First-principles data

At the mBJ level, NaYSSe (space group R3m) (+4.5% shear strain between [0001] and [1-100]) shows an onset of the high-absorption region (α ≥ 10/μm) of 3.616 eV, an optical reflectance for 589 nm light of 16.31 %, an index of refraction at 589 nm of 2.355, an optical constant k at λ = 589 nm of 0.000, an index of refraction at 193 nm of 2.090 and an optical constant k at λ = 193 nm of 1.669.